{"formula": "W₃C", "sg": "Pnma, orthorhombic", "case": "in the unit cell of Cr₃C", "xc": "PET-OMat-S (machine-learned potential)", "bulk modulus [GPa]": 999}
{"formula": "Lu4Co2NiZn", "sg": "R-3m", "xc": "SevenNet-l3i5 (machine-learned potential)", "bulk modulus [GPa]": 97}
{"formula": "Ir₃Pd₅", "sg": "Cmmm, orthorhombic", "xc": "PET-MAD-S 1.6 (machine-learned potential)", "bulk modulus [GPa]": 229}
{"formula": "L12 SnNi3", "sg": "Pm-3m", "xc": "PBEsol", "bulk modulus [GPa]": 189}
{"formula": "KCaTa2O6", "sg": "Fm-3m", "case": "on the lattice of KBaTa2O6", "xc": "r2SCAN", "bulk modulus [GPa]": 176}
{"formula": "Sc₆Sb₄SeS", "sg": "C2, monoclinic", "xc": "PET-MAD-S 1.6 (machine-learned potential)", "bulk modulus [GPa]": 70}
{"formula": "AgAlSiSe4", "sg": "I-4", "xc": "SevenNet-0 (machine-learned potential)", "bulk modulus [GPa]": 33}
{"formula": "Sr3Cd2SnGe", "sg": "C2/m", "xc": "PET-OMat-S (machine-learned potential)", "bulk modulus [GPa]": 30}
{"formula": "Ta₃SnSi", "sg": "Cmmm, orthorhombic", "xc": "PET-OMat-S (machine-learned potential)", "bulk modulus [GPa]": 172}
{"formula": "Ti₄CrMoFe₂", "sg": "P4/mmm, tetragonal", "xc": "PET-OMat-S (machine-learned potential)", "bulk modulus [GPa]": 153}
{"formula": "Ga2O3", "sg": "P63/mmc", "xc": "LC-ωPBE", "bulk modulus [GPa]": 238, "experiment": "Ga2O3 (β, C2/m): bulk modulus 185 GPa (single crystal)"}
{"formula": "Sr₂SI₂", "sg": "R3̄m, rhombohedral", "xc": "rVV10", "bulk modulus [GPa]": 23}
{"formula": "Ga₇As₄Sb₃", "sg": "R3, rhombohedral", "xc": "r2SCAN", "bulk modulus [GPa]": 63}
{"formula": "BePbPSb", "sg": "Cc, monoclinic", "case": "in the unit cell of BeSnPSb", "xc": "PBEsol", "bulk modulus [GPa]": 68}
{"formula": "Co2AuSn", "sg": "P4/mmm", "xc": "PBEsol", "bulk modulus [GPa]": 186}
{"formula": "Au₇Ag₂", "sg": "P3̄1m, trigonal", "xc": "r2SCAN", "bulk modulus [GPa]": 144}